- GdP₂S₆Tl [P2₁]: r2SCAN+rVV10 hull distance 0.0 meV per atom, atomisation energy per atom 4.16 eV atom⁻¹, mass per unit volume 4.38 g/cm^3, formation energy with SOC -0.924 eV atom⁻¹